O_i near the SiO2/Si3N4 interface, 2.9 Å into the amorphous Si3N4 from interface 1, bonded to 2 Si at charge +1, bonded to 2 Si at charge -2, Fermi level at the VBM of amorphous Si3N4, against O2 molecules
functional: HISS
remark: one site in one model; includes a wider rearrangement of the stack; not converged with the cell's size; not checked against measurements
E_form(q = -1): 0.12 eV

adsorbed RuO(CH2CHCHCH2) on Ru(0001)
functional: RPBE//rev-vdW-DF2
remark: the same calculation in rev-vdW-DF2 missed its lab check
formation energy referenced to solid Ru and gas-phase CH4, H2O and H2: 5.32 eV

an O vacancy near the interface of amorphous SiO2 on amorphous InGaZnO4 (model 2), 4.2 Å into the amorphous InGaZnO4 from interface 1, at a site bonded to 3 Ga, Fermi level at the VBM of amorphous InGaZnO4, against O2 molecules
functional: DFT-r2SCAN
remark: one site in one model; not checked against measurements
E_form(q = +1): 3.36 eV
E_form(q = 0): 4.61 eV

Ti(HCl)(NH2)CpCl adsorbed on N/Ti-terminated TiN(100)
functional: rev-vdW-DF2
remark: this method missed its lab check; close to its periodic image, so may depend on the cell's size; some starts fell apart, so it may be short-lived
formation energy with Ti(s), CH4(g), HCl(g), NH3(g) and H2(g) as reference species: 1.42 eV

oxygen interstitial defect in amorphous In-Ga-Zn oxide of metal composition In:Ga:Zn = 10:1:1, at a site where it rests at charge 0 as a peroxide ion, with O bonded to In at 2.13 Å, In at 2.20 Å, and O bonded to In at 2.14 Å, In at 2.29 Å, In at 2.47 Å, Fermi level at the conduction band minimum, against ½O2
functional: DFT-r2SCAN
remark: a learned potential made the glass; not checked against measurements, and a related check on crystals missed; a single hole may be bound too weakly; one site in one model
E_form, charge state -1: 0.05 eV

CHCHC adsorbed on Ir(111)
functional: optB88-vdW//rev-vdW-DF2
remark: the same calculation in rev-vdW-DF2 missed its lab check
ΔE_form (ref. CH4(g) and H2(g)): 3.06 eV

CHOH adsorbed on Rh(111) precovered with 9.9 CO per nm², 1.01 nm² cell
functional: RPBE//rev-vdW-DF2
remark: the same calculation in rev-vdW-DF2 missed its lab check on clean surfaces
formation energy E_f with respect to gaseous CH4, H2O and H2: 2.58 eV
change in adsorption energy relative to the clean surface (positive = weaker binding): 0.67 eV

TiF adsorbed on silicon-terminated C54-TiSi2(111) after deposition of 8.8 at./nm² of silicon, 1.36 nm² cell
functional: optB88-vdW//rev-vdW-DF2
remark: the same calculation in rev-vdW-DF2 missed its lab check on clean surfaces
ΔE_f (vs. Ti(s), HF(g), H2(g)): -2.55 eV
change in adsorption energy relative to the clean surface (positive = weaker binding): -0.10 eV